DFT results

r2SCAN on r2SCAN+rVV10 geometries run on (0001) surface of β-Si3N4 with NH2 and NH coverages of 6.0 and 6.0 nm⁻², adsorbed product of the step Hf-N-H* + Ti(NMe2)4 → Hf-N-Ti(NMe2)3* + HNMe2 (earlier: HfCl4 binds at N-H and loses Cl as HCl, then NH3 replaces the grafted group's Cl with NH2, releasing HCl (three times)), coverage = 0.67/nm2 (remark: the product may have lower forms) finished: ΔE_vac (adsorbate-covered minus adsorbate-free surface) = 0.78 eV
r2SCAN+rVV10 run on EtSH adsorbed on bare TiN(111), ending in Ti, coverage 1.08 per nm², intact (remark: the slab's magnetism is unchecked; the slab's magnetism is probably much exaggerated; at best metastable, as a reacted form is lower in r2SCAN+rVV10) finished: Q_Bader(adsorbate), net = -0.55 e, Δφ upon adsorption = -0.90 eV, magnitude of the net Hirshfeld spin moment on the adsorbate = 0.03 μ_B